Calculated properties

| Compound | Space group | Functional | Result |
|---|---|---|---|
| CoFrO2 | Cmcm, orthorhombic | r2SCAN+U | magnitude of the spin contribution to the cobalt magnetic moment in the presence of SOC 1.72 Bohr magnetons |
| Hf3NbS8 | R-3m | r2SCAN+rVV10 | magnitude of the spin contribution to the niobium magnetic moment in the presence of SOC 0.21 Bohr magnetons |
| CuPt5Ti6 | C2/m, monoclinic | r²SCAN | magnitude of the spin contribution to the titanium magnetic moment in the presence of SOC 0.59 Bohr magnetons |
| Cu3EuPb2Sr2O8 | P4/mmm, tetragonal | r²SCAN | magnitude of the spin contribution to the europium magnetic moment in the presence of SOC 6.02 Bohr magnetons |
| CmS2 | P21/c, monoclinic | r²SCAN | Cm spin moment magnitude (with SOC) 6.53 Bohr magnetons |
| Cr2GaMnTe6 | R3, rhombohedral | r2SCAN+rVV10 | magnitude of the spin contribution to the manganese magnetic moment in the presence of SOC 4.03 Bohr magnetons; magnitude of the spin contribution to the chromium magnetic moment in the presence of SOC 3.26 Bohr magnetons; magnitude of the spin contribution to the tellurium magnetic moment in the presence of SOC 0.15 Bohr magnetons; net spin magnetisation including spin-orbit coupling 10.08 μB per formula unit |
| Ir2CrNa2S6 | C2/m, monoclinic | r²SCAN | magnitude of the spin contribution to the chromium magnetic moment in the presence of SOC 2.78 Bohr magnetons; magnitude of the spin contribution to the iridium magnetic moment in the presence of SOC 0.11 Bohr magnetons; net spin magnetisation including spin-orbit coupling 2.44 μB per formula unit |
| IrNiFe14 | Cmmm, orthorhombic | r²SCAN | magnitude of the spin contribution to the nickel magnetic moment in the presence of SOC 1.08 Bohr magnetons; magnitude of the spin contribution to the iridium magnetic moment in the presence of SOC 0.75 Bohr magnetons; net spin magnetisation including spin-orbit coupling 40.10 μB per formula unit |
| PbFePuO6 | P-31c | r2SCAN+U | magnitude of the spin contribution to the iron magnetic moment in the presence of SOC 3.95 Bohr magnetons; magnitude of the spin contribution to the plutonium magnetic moment in the presence of SOC 1.09 Bohr magnetons; magnitude of the spin contribution to the oxygen magnetic moment in the presence of SOC 0.08 Bohr magnetons |
| Sn4RhCoCa2 | Amm2, orthorhombic | r²SCAN | magnitude of the spin contribution to the cobalt magnetic moment in the presence of SOC 0.73 Bohr magnetons |
| Mo2TaSe4S2 | R3m, rhombohedral | r2SCAN+rVV10 | magnitude of the spin contribution to the tantalum magnetic moment in the presence of SOC 0.25 Bohr magnetons; net spin magnetisation including spin-orbit coupling 0.57 μB per formula unit |
| Pt15Mn4Zr | P4/mmm, tetragonal | r²SCAN | magnitude of the spin contribution to the manganese magnetic moment in the presence of SOC 4.08 Bohr magnetons; net spin magnetisation including spin-orbit coupling 18.29 μB per formula unit |